DFT results

Within r²SCAN, Zr15NiSi16 [Cm] is found to have a bulk elastic modulus of 139 GPa.